Computed values

When a Sn dopant on a Te site in zinc-blende ZnTe (in the q = -2 charge state) is calculated with r2SCAN, the Sn off-centering distance d_off is 0.01 Å.